Computed values

BaSi7N10 in Pc by r²SCAN -> shear modulus 112 GPa, Young's modulus 278 GPa, Poisson ratio 0.24, density 3.69 g/cm³, hydrostatic bulk modulus 176 GPa, universal anisotropy index 0.17
Rb3Ag2RhCl9 in P-3m1 by HSE06 -> computed band gap 0.0 eV
tetragonal Nd₂Be₂SiO₇ in P4̄2₁m by r²SCAN -> distance to the next valence band 0.00 eV
rhombohedral Sc₂Co₃Ga intermetallic in R3̄m by r²SCAN -> bulk modulus 124 GPa
triclinic C₂₄H₃₄CoN₂O₁₀ in P1̄ by r2SCAN+rVV10 -> mean Bader charge (N) -1.34 e, mean Bader charge (H) 0.15 e, mean Bader charge (Co) 1.40 e, mean Bader charge (C) 0.37 e, mean Bader charge (O) -1.26 e
PtPb4 in P4/nbm by r²SCAN -> shear modulus 14.4 GPa, Young's modulus 39.6 GPa, Poisson ratio 0.38, density 12.3 g/cm³, hydrostatic bulk modulus 52.4 GPa, universal anisotropy index 0.53
LaRhGa11 in C2/m by r²SCAN -> mean Bader basin volume (La) 23.5 Å³, mean Bader basin volume (Rh) 18.8 Å³, mean Bader basin volume (Ga) 17.5 Å³
monoclinic La₄Ir₃ intermetallic in C2/m by r²SCAN -> unscreened plasma energy of free electrons 3.27 eV, least unscreened plasma energy over polarisations 3.20 eV, lowest plasmon 11.26 eV, sunlight absorbed by an opaque piece 51 %, daylight through a 10 nm film 30 %, width of hyperbolic range 0.00 eV
RbKNaBP2 in C2/m by r2SCAN+rVV10 -> distance to the next valence band 0.06 eV
monoclinic sodium lithium neptunium chloride (Na₂LiNpCl₈) in P2/m by r2SCAN+rVV10 -> electron effective mass 20.00 electron masses
MoBe12 in I4/mmm by r²SCAN -> interband ε2 (0.5 eV) 54, interband ε2 (0.75 eV) 46, interband ε2 (1 eV) 39, interband ε2 (1.25 eV) 33, interband ε2 (1.5 eV) 28, interband ε2 (2 eV) 13
triclinic Ti₅Mo intermetallic in P1̄ by r²SCAN -> colour CIELAB (L*) 79, colour CIELAB (a*) 1, colour CIELAB (b*) 2, colour CIELAB (C*) 2